Calculated properties

- a-In–Ga–Zn–O with cation ratio In:Ga:Zn = 2:3:1, Ga atom (bonded to 5 O; 3.10 Å from the defect) at an O vacancy holding two H (charge +2; as one H on metal and a hydroxyl; the missing O was bonded to 1 In and 2 Ga; nearest metals Ga at 1.9 Å, In at 1.9 Å, Ga at 3.1 Å, Ga at 3.2 Å and Ga at 3.6 Å): r²SCAN (remark: not checked against measurements; a learned potential made the glass; includes a lasting rearrangement of the glass; without the cell's charged background, about 0.2 eV higher per unit of positive charge; with the core hole its sign may differ) initial-state contribution to the Ga 1s binding energy shift from the average over Ga atoms in the defect-free film 0.38 eV, initial-state ΔBE(Ga 1s) vs. the same atom without the defect 0.05 eV
- amorphous InGaO_x (In/Ga = 1/5), Ga atom (bonded to 6 O; 3.67 Å from the defect) at interstitial H (charge -1; as H on metal; nearest metals Ga at 1.5 Å, Ga at 2.7 Å, Ga at 2.8 Å, Ga at 2.9 Å and Ga at 3.1 Å): r²SCAN (remark: not checked against measurements; a learned potential made the glass; usually not the lowest form at this charge; without the cell's charged background, about 0.2 eV higher per unit of positive charge; with the core hole its sign may differ) initial-state contribution to the Ga 1s binding energy shift from the average over Ga atoms in the defect-free film 0.09 eV, initial-state ΔBE(Ga 1s) vs. the same atom without the defect 0.00 eV
- amorphous InGaO_x (In/Ga = 2/1), Ga atom (bonded to 4 O; 3.48 Å from the defect) at an O vacancy (charge 0; the missing O was bonded to 4 In; nearest metals In at 1.7 Å, In at 1.9 Å, In at 2.3 Å, In at 2.4 Å and Ga at 3.5 Å): r²SCAN (remark: not checked against measurements; a learned potential made the glass; it may ionize in a larger cell; with the core hole its sign may differ) initial-state contribution to the Ga 1s binding energy shift from the average over Ga atoms in the defect-free film -0.03 eV, initial-state ΔBE(Ga 1s) vs. the same atom without the defect 0.15 eV
- amorphous GaZnO_x (Ga/Zn = 2/1), Ga atom (bonded to 4 O; 3.86 Å from the defect) at an O vacancy (charge +2; the missing O was bonded to 2 Ga and 1 Zn; nearest metals Zn at 2.2 Å, Ga at 2.9 Å, Ga at 3.4 Å, Ga at 3.4 Å and Zn at 3.4 Å): r²SCAN (remark: not checked against measurements; a learned potential made the glass; includes a lasting rearrangement of the glass; without the cell's charged background, about 0.2 eV higher per unit of positive charge; with the core hole its sign may differ) initial-state contribution to the Ga 1s binding energy shift from the average over Ga atoms in the defect-free film 0.22 eV, initial-state ΔBE(Ga 1s) vs. the same atom without the defect -0.09 eV
- non-crystalline Ga₂O₃, Ga atom (bonded to 5 O; 3.58 Å from the defect) at an O vacancy holding one H (charge +1; as H on metal; the missing O was bonded to 3 Ga; nearest metals Ga at 1.9 Å, Ga at 2.0 Å, Ga at 2.4 Å, Ga at 2.8 Å and Ga at 3.6 Å): r²SCAN (remark: not checked against measurements; a learned potential made the glass; without the cell's charged background, about 0.2 eV higher per unit of positive charge; with the core hole its sign may differ) initial-state contribution to the Ga 1s binding energy shift from the average over Ga atoms in the defect-free film -0.09 eV, initial-state ΔBE(Ga 1s) vs. the same atom without the defect 0.11 eV
- a-In–Ga–Zn–O with cation ratio In:Ga:Zn = 1:1:2, Ga atom (bonded to 4 O and 1 H; to 4 O without the defect; 1.72 Å from the defect) at an O vacancy holding one H (charge -1; as H on metal; the missing O was bonded to 1 In, 1 Ga and 2 Zn; nearest metals In at 1.7 Å, Zn at 2.1 Å, Zn at 2.2 Å, Ga at 2.6 Å and Ga at 3.5 Å): r²SCAN (remark: not checked against measurements; a learned potential made the glass; metals trap two of the electrons, and in HSE06 such forms are almost never as stable as charge +1; without the cell's charged background, about 0.2 eV higher per unit of positive charge; with the core hole its sign may differ) initial-state contribution to the Ga 1s binding energy shift from the average over Ga atoms in the defect-free film 0.33 eV, initial-state ΔBE(Ga 1s) vs. the same atom without the defect -0.05 eV
- amorphous InGaO_x (In/Ga = 1/1), Ga atom (bonded to 4 O; 3.54 Å from the defect) at an O vacancy (charge +2; the missing O was bonded to 2 In and 2 Ga; nearest metals Ga at 2.0 Å, Ga at 2.1 Å, In at 2.4 Å, In at 2.5 Å and Ga at 3.2 Å): r²SCAN (remark: not checked against measurements; a learned potential made the glass; without the cell's charged background, about 0.2 eV higher per unit of positive charge; with the core hole its sign may differ) initial-state contribution to the Ga 1s binding energy shift from the average over Ga atoms in the defect-free film -0.03 eV, initial-state ΔBE(Ga 1s) vs. the same atom without the defect 0.10 eV
- a-In–Ga–Zn–O with cation ratio In:Ga:Zn = 1:4:1, Ga atom (bonded to 5 O; to 4 O without the defect; 3.46 Å from the defect) at an O vacancy (charge +2; the missing O was bonded to 1 In and 2 Ga; nearest metals In at 1.8 Å, Ga at 2.2 Å, Ga at 2.5 Å, In at 3.2 Å and Ga at 3.5 Å): r²SCAN (remark: not checked against measurements; a learned potential made the glass; includes a lasting rearrangement of the glass; without the cell's charged background, about 0.2 eV higher per unit of positive charge; with the core hole its sign may differ) initial-state contribution to the Ga 1s binding energy shift from the average over Ga atoms in the defect-free film 0.12 eV, initial-state ΔBE(Ga 1s) vs. the same atom without the defect 0.35 eV
- a-In–Ga–Zn–O with cation ratio In:Ga:Zn = 10:1:1, Ga atom (bonded to 4 O; 2.57 Å from the defect) at interstitial H (charge -1; as H on metal; nearest metals In at 1.9 Å, In at 2.1 Å, Ga at 2.3 Å, Ga at 2.6 Å and In at 2.8 Å): r²SCAN (remark: not checked against measurements; a learned potential made the glass; usually not the lowest form at this charge; without the cell's charged background, about 0.2 eV higher per unit of positive charge; with the core hole its sign may differ) initial-state contribution to the Ga 1s binding energy shift from the average over Ga atoms in the defect-free film -0.01 eV, initial-state ΔBE(Ga 1s) vs. the same atom without the defect 0.28 eV
- amorphous In-Ga-Zn oxide (In:Ga:Zn = 3:1:1), Ga atom (bonded to 4 O; 3.48 Å from the defect) at interstitial H (charge +1; as a hydroxyl; nearest metals Zn at 2.4 Å, In at 2.6 Å, In at 2.7 Å, In at 2.8 Å and In at 3.4 Å): r²SCAN (remark: not checked against measurements; a learned potential made the glass; without the cell's charged background, about 0.2 eV higher per unit of positive charge; with the core hole its sign may differ) initial-state contribution to the Ga 1s binding energy shift from the average over Ga atoms in the defect-free film 0.52 eV, initial-state ΔBE(Ga 1s) vs. the same atom without the defect 0.26 eV
- a-In–Ga–Zn–O with cation ratio In:Ga:Zn = 2:1:2, Ga atom (bonded to 4 O; 3.62 Å from the defect) at an O vacancy holding one H (charge -1; as H on metal; the missing O was bonded to 1 In, 1 Ga and 1 Zn; nearest metals Ga at 1.8 Å, Zn at 1.9 Å, Zn at 2.5 Å, In at 2.7 Å and Ga at 3.6 Å): r²SCAN (remark: not checked against measurements; a learned potential made the glass; it may ionize in a larger cell; metals trap two of the electrons, and in HSE06 such forms are almost never as stable as charge +1; without the cell's charged background, about 0.2 eV higher per unit of positive charge; with the core hole its sign may differ) initial-state contribution to the Ga 1s binding energy shift from the average over Ga atoms in the defect-free film 0.08 eV, initial-state ΔBE(Ga 1s) vs. the same atom without the defect -0.01 eV
- a-In–Ga–Zn–O with cation ratio In:Ga:Zn = 1:2:1, Ga atom (bonded to 4 O; to 5 O without the defect; 4.00 Å from the defect) at an O vacancy holding one H (charge -1; as H on metal; the missing O was bonded to 2 Ga and 1 Zn; nearest metals Ga at 1.4 Å, Ga at 2.1 Å, Zn at 2.6 Å, Ga at 2.9 Å and Ga at 3.1 Å): r²SCAN (remark: not checked against measurements; a learned potential made the glass; it may ionize in a larger cell; metals trap two of the electrons, and in HSE06 such forms are almost never as stable as charge +1; without the cell's charged background, about 0.2 eV higher per unit of positive charge; with the core hole its sign may differ) initial-state contribution to the Ga 1s binding energy shift from the average over Ga atoms in the defect-free film -0.07 eV, initial-state ΔBE(Ga 1s) vs. the same atom without the defect -0.10 eV
- amorphous GaZnO_x (Ga/Zn = 1/2), Ga atom (bonded to 4 O; 3.76 Å from the defect) at an O vacancy with one H 2.6 Å away (charge -1; as H on metal; the missing O was bonded to 4 Zn; the metals nearest to the vacant site are Zn at 1.5 Å, Zn at 1.6 Å, Zn at 1.8 Å, Zn at 2.1 Å and Zn at 3.5 Å): r²SCAN (remark: not checked against measurements; a learned potential made the glass; metals trap two of the electrons, and in HSE06 such forms are almost never as stable as charge +1; without the cell's charged background, about 0.2 eV higher per unit of positive charge; with the core hole its sign may differ) initial-state contribution to the Ga 1s binding energy shift from the average over Ga atoms in the defect-free film -0.18 eV, initial-state ΔBE(Ga 1s) vs. the same atom without the defect -0.14 eV
- a-In–Ga–Zn–O with cation ratio In:Ga:Zn = 3:2:1, Ga atom (bonded to 4 O; 2.84 Å from the defect) at an O vacancy holding two H (charge 0; as two H on metals; the missing O was bonded to 1 In, 1 Ga and 1 Zn; nearest metals Ga at 1.8 Å, Zn at 1.9 Å, In at 2.2 Å, Ga at 3.2 Å and Ga at 3.5 Å): r²SCAN (remark: not checked against measurements; a learned potential made the glass; with the core hole its sign may differ) initial-state contribution to the Ga 1s binding energy shift from the average over Ga atoms in the defect-free film 0.18 eV, initial-state ΔBE(Ga 1s) vs. the same atom without the defect -0.10 eV
- amorphous In-Ga oxide (In:Ga = 1:2), Ga atom (bonded to 4 O; 3.16 Å from the defect) at interstitial H (charge -1; as a hydroxyl; nearest metals Ga at 2.5 Å, Ga at 2.6 Å, In at 2.8 Å, In at 3.0 Å and In at 3.1 Å): r²SCAN (remark: not checked against measurements; a learned potential made the glass; metals trap two of the electrons, and in HSE06 such forms are almost never as stable as charge +1; includes a lasting rearrangement of the glass; without the cell's charged background, about 0.2 eV higher per unit of positive charge; with the core hole its sign may differ) initial-state contribution to the Ga 1s binding energy shift from the average over Ga atoms in the defect-free film -0.15 eV, initial-state ΔBE(Ga 1s) vs. the same atom without the defect 0.03 eV
- amorphous GaZnO_x (Ga/Zn = 5/1), Ga atom (bonded to 4 O; 3.77 Å from the defect) at interstitial H (charge +1; as a hydroxyl; nearest metals Ga at 2.4 Å, Ga at 2.5 Å, Ga at 2.7 Å, Ga at 3.1 Å and Ga at 3.4 Å): r²SCAN (remark: not checked against measurements; a learned potential made the glass; includes a lasting rearrangement of the glass; without the cell's charged background, about 0.2 eV higher per unit of positive charge; with the core hole its sign may differ) initial-state contribution to the Ga 1s binding energy shift from the average over Ga atoms in the defect-free film -0.10 eV, initial-state ΔBE(Ga 1s) vs. the same atom without the defect -0.07 eV
- amorphous In-Ga oxide (In:Ga = 3:1), Ga atom (neighbours O at 1.89, 1.91, 1.94 and 2.05 Å; H at 1.65 Å; nearest metal In at 3.15 Å; 1.65 Å from the defect) at an O vacancy holding two H (charge 0; as two H on metals; the missing O was bonded to 3 In and 1 Ga; nearest metals Ga at 2.1 Å, In at 2.2 Å, In at 2.2 Å, In at 2.3 Å and In at 3.6 Å): r²SCAN (remark: not checked against measurements; a learned potential made the glass; with the core hole its sign may differ) initial-state contribution to the Ga 1s binding energy shift from the average over Ga atoms in the defect-free film 0.30 eV, initial-state ΔBE(Ga 1s) vs. the same atom without the defect 0.14 eV
- a-In–Ga–Zn–O with cation ratio In:Ga:Zn = 1:3:2, Ga atom (bonded to 5 O; 3.06 Å from the defect) at interstitial H (charge -1; as H on metal; nearest metals Ga at 1.6 Å, Zn at 1.8 Å, Ga at 3.1 Å, In at 3.2 Å and Ga at 3.3 Å): r²SCAN (remark: not checked against measurements; a learned potential made the glass; usually not the lowest form at this charge; without the cell's charged background, about 0.2 eV higher per unit of positive charge; with the core hole its sign may differ) initial-state contribution to the Ga 1s binding energy shift from the average over Ga atoms in the defect-free film 0.25 eV, initial-state ΔBE(Ga 1s) vs. the same atom without the defect 0.20 eV
- amorphous In-Ga-Zn oxide (In:Ga:Zn = 1:3:6), Ga atom (bonded to 4 O; 3.66 Å from the defect) at an O vacancy holding one H (charge -1; as H on metal; the missing O was bonded to 1 Ga and 3 Zn; nearest metals Zn at 1.7 Å, Ga at 1.8 Å, Zn at 2.1 Å, Zn at 2.1 Å and Ga at 3.4 Å): r²SCAN (remark: not checked against measurements; a learned potential made the glass; it may ionize in a larger cell; metals trap two of the electrons, and in HSE06 such forms are almost never as stable as charge +1; without the cell's charged background, about 0.2 eV higher per unit of positive charge; with the core hole its sign may differ) initial-state contribution to the Ga 1s binding energy shift from the average over Ga atoms in the defect-free film 0.08 eV, initial-state ΔBE(Ga 1s) vs. the same atom without the defect -0.03 eV
- amorphous GaZnO_x (Ga/Zn = 1/5), Ga atom (neighbours O at 1.83, 1.84, 1.85 and 1.90 Å; nearest metal Zn at 2.73 Å; 3.41 Å from the defect) at interstitial H (charge +1; as a hydroxyl; nearest metals Zn at 2.5 Å, Zn at 2.5 Å, Zn at 2.6 Å, Zn at 2.8 Å and Zn at 2.9 Å): r²SCAN (remark: not checked against measurements; a learned potential made the glass; includes a lasting rearrangement of the glass; without the cell's charged background, about 0.2 eV higher per unit of positive charge; with the core hole its sign may differ) initial-state contribution to the Ga 1s binding energy shift from the average over Ga atoms in the defect-free film 0.56 eV, initial-state ΔBE(Ga 1s) vs. the same atom without the defect 0.48 eV
- non-crystalline InGaZnO₄, Ga atom (neighbours O at 1.88, 1.92, 1.97 and 2.05 Å; H at 1.63 Å; nearest metal Zn at 2.97 Å; 1.63 Å from the defect) at an O vacancy with one H 4.1 Å away (charge -1; as H on metal; the missing O was bonded to 2 Ga and 1 Zn; the metals nearest to the vacant site are In at 2.0 Å, In at 2.1 Å, In at 2.4 Å, Ga at 2.8 Å and Ga at 3.5 Å): r²SCAN (remark: not checked against measurements; a learned potential made the glass; it may ionize in a larger cell; metals trap two of the electrons, and in HSE06 such forms are almost never as stable as charge +1; without the cell's charged background, about 0.2 eV higher per unit of positive charge; with the core hole its sign may differ) initial-state contribution to the Ga 1s binding energy shift from the average over Ga atoms in the defect-free film -0.28 eV, initial-state ΔBE(Ga 1s) vs. the same atom without the defect 0.09 eV
- amorphous Ga-Zn oxide (Ga:Zn = 1:1), Ga atom (bonded to 4 O; 2.82 Å from the defect) at interstitial H (charge -1; as H on metal; nearest metals Ga at 1.6 Å, Ga at 2.5 Å, Zn at 2.7 Å, Ga at 2.8 Å and Zn at 3.0 Å): r²SCAN (remark: not checked against measurements; a learned potential made the glass; usually not the lowest form at this charge; includes a lasting rearrangement of the glass; without the cell's charged background, about 0.2 eV higher per unit of positive charge; with the core hole its sign may differ) initial-state contribution to the Ga 1s binding energy shift from the average over Ga atoms in the defect-free film 0.25 eV, initial-state ΔBE(Ga 1s) vs. the same atom without the defect -0.16 eV